Calculated properties

CH$_2$NH* → CH$_2$N* + H* on W(110) by rev-vdW-DF2 (remark: this method missed its lab check) => activation barrier from the adsorbed reactant 1.01 eV, energy of the transition state relative to the gas-phase reactant -1.81 eV
dissociation of adsorbed CH into adsorbed C and H atoms on the Al/Sc-terminated Al$_3$Sc(111) surface by rev-vdW-DF2 (remark: this method missed its lab check) => activation barrier from the adsorbed reactant 1.44 eV
reaction RhCp(CO)2* → Rh(CO)2* + (Cp)* on Rh(111) precovered with 5.7 NH per nm², 1.57 nm² cell by RPBE//rev-vdW-DF2 (remark: the barrier may be too high, as the path starts above the reactants' lowest state; DFT didn't follow the whole path) => activation barrier from the adsorbed reactant 1.17 eV, energy of the transition state relative to the gas-phase reactant 0.70 eV
the reaction Mo(CH3C(CH2)(CH3)N)* → Mo* + CH3C(CH2)(CH3)N* on Mo/N-terminated β-Mo2N(001) by RPBE//rev-vdW-DF2 (remark: the barrier may be too low, as DFT didn't follow the whole path) => activation barrier from the adsorbed reactant 0.86 eV
the reaction CO2* → CO* + O* on Ir(111) precovered with 5.8 CO per nm², 1.03 nm² cell by RPBE//rev-vdW-DF2 => activation barrier from the adsorbed reactant 1.45 eV, reverse activation barrier from the separately adsorbed products 1.27 eV, energy of the transition state relative to the gas-phase reactant 1.50 eV, energy of the transition state less that on the clean surface, both relative to the gas 0.41 eV
CH$_2$CH(CH$_2$)O* → CH$_2$CH(CH)O* + H* on Mo(111) by rev-vdW-DF2 (remark: this method missed its lab check) => activation barrier from the adsorbed reactant 0.70 eV
CHC(CF$_2$)O* → CHC(CF)O* + F* on Cu(111) by optB88-vdW//rev-vdW-DF2 (remark: the same calculation in rev-vdW-DF2 missed its lab check) => activation barrier from the adsorbed reactant 0.54 eV
Ni(PF$_3$)$_3$(a) → Ni(PF$_3$)$_2$(a) + PF$_3$(a), NiSi(111), Ni/Si termination by RPBE//rev-vdW-DF2 (remark: an earlier saddle may be higher) => activation barrier from the adsorbed reactant 0.71 eV
the reaction SiIN(CH3)2* → N(CH3)2* + SiI* on Si-terminated tetragonal WSi2(112) by rev-vdW-DF2 (remark: this method missed its lab check) => activation barrier from the adsorbed reactant 0.08 eV
reaction Ru(Me-amd)(CO)2* → Ru(Me-amd)(CO)* + CO* on Ru(10-15), Me-amd: N,N'-dimethylacetamidinate by RPBE//rev-vdW-DF2 (remark: the top lies below the separated reactants or products) => activation barrier from the adsorbed reactant -0.04 eV
dissociation of cyclo[CCH$_2$CH$_2$CHCHCH$_2$CH$_2$CH]* into cyclo[CCH$_2$CHCHCHCH$_2$CH$_2$CH]* and H* on the Si-terminated IrSi(011) surface (axes b < a < c) by optB88-vdW//rev-vdW-DF2 (remark: the same calculation in rev-vdW-DF2 missed its lab check) => activation barrier from the adsorbed reactant 0.14 eV
reaction cyclo[CCHCH2CHCHCHCHCH]* → CHCHCHCHCHCH2CHC* on Al-terminated θ-CuAl2(001) by r2SCAN+rVV10//rev-vdW-DF2 (remark: the same calculation in rev-vdW-DF2 missed its lab check) => activation barrier from the adsorbed reactant 1.23 eV
the reaction SiIOC(CH3)(CHC(CH3)(O))* → SiOC(CH3)(CHC(CH3)(O))* + I* on Si-terminated PtSi(011) (axes b < a < c) by optB88-vdW//rev-vdW-DF2 (remark: the same calculation in rev-vdW-DF2 missed its lab check) => activation barrier from the adsorbed reactant 0.31 eV
the reaction HCO* → CO* + H* on Al-terminated Al3Ta(110) by r2SCAN+rVV10//rev-vdW-DF2 (remark: the same calculation in rev-vdW-DF2 missed its lab check) => activation barrier from the adsorbed reactant 1.14 eV
fragmentation of adsorbed CHCC into CH and C2 adspecies on Si-terminated NbSi$_2$(10-12) by r2SCAN+rVV10//rev-vdW-DF2 (remark: the same calculation in rev-vdW-DF2 missed its lab check; the surface itself rearranges) => activation barrier from the adsorbed reactant 1.42 eV
reaction Ru(CH3C(O)CC(CH3)O)(acac)(CO)2* → Ru(acac)(CO)2* + CH3C(O)CC(CH3)O* on Al-terminated RuAl(100), acac: acetylacetonate by optB88-vdW//rev-vdW-DF2 (remark: the same calculation in rev-vdW-DF2 missed its lab check; a bond is so stretched that an adsorbate may be little more than its pieces; the barrier may be too low, as DFT didn't follow the whole path) => activation barrier from the adsorbed reactant 0.49 eV
CH$_3$O_ads → CH$_3$_ads + O_ads on aluminum-terminated Al$_3$Ti(110) by RPBE//rev-vdW-DF2 => activation barrier from the adsorbed reactant 1.10 eV
the reaction Ni(acac)2* → Ni(CH3C(O)CC(CH3)O)(acac)* + H* on Al/Ni-terminated NiAl(110) precovered with 2.4 CH3 per nm², 1.64 nm² cell, acac: acetylacetonate by r2SCAN+rVV10//rev-vdW-DF2 (remark: the same calculation in rev-vdW-DF2 missed its lab check on clean surfaces' barriers) => activation barrier from the adsorbed reactant 2.12 eV, energy of the transition state less that on the clean surface, both relative to the gas -0.09 eV
TaN(10-11) surface reaction Ta(NH$_2$)Cl* → Ta(NH)Cl* + H* (ε phase, N-terminated slab) by r2SCAN+rVV10//rev-vdW-DF2 (remark: the same calculation in rev-vdW-DF2 missed its lab check) => activation barrier from the adsorbed reactant 0.90 eV
the reaction Al(N(CH3)2)I2* → AlI2* + N(CH3)2* on Al-terminated γ-TiAl(110) by RPBE//rev-vdW-DF2 => activation barrier from the adsorbed reactant 0.70 eV, energy of the transition state relative to the gas-phase reactant -0.64 eV
SiBr$_2$Cl$_2$* → SiBr$_2$Cl* + Cl* on the Si-terminated (10-11) surface of hexagonal MoSi$_2$ by optB88-vdW//rev-vdW-DF2 (remark: the same calculation in rev-vdW-DF2 missed its lab check) => activation barrier from the adsorbed reactant 0.81 eV, energy of the transition state relative to the gas-phase reactant 0.19 eV
CoO(CH$_2$CHCH$_2$)* → Co(CH$_2$CHCH$_2$)* + O* on Co(0001) by optB88-vdW//rev-vdW-DF2 (remark: the same calculation in rev-vdW-DF2 missed its lab check) => activation barrier from the adsorbed reactant 0.36 eV
the reaction CO2* → CO* + O* on Ni-terminated δ-Ni2Si(100) (axes b < a < c) by RPBE//rev-vdW-DF2 (remark: the reactant is unbound in this method, so this means little) => activation barrier from the adsorbed reactant 0.59 eV
the reaction CH3Cl* → CH3* + Cl* on Sc/Si-terminated ScSi(010) (axes c < a < b) by RPBE//rev-vdW-DF2 (remark: the program warned about an electronic state) => activation barrier from the adsorbed reactant 0.23 eV